We ran r²SCAN+rVV10 on a surface O atom (bonded to 3 Ir, and to Al of the adsorbate; 0.1 Å above the adsorbate-free surface's top heavy atom) beside intact adsorbed Al(NMe2)3 on (111) surface of iridium with 25% of its fcc hollows occupied by oxygen in a 2×2 superstructure (coverage 0.98 per nm²) and found that its d_O-Ir is 2.12 Å and its substrate–adsorbate bond distance d(O–Al) is 1.79 Å.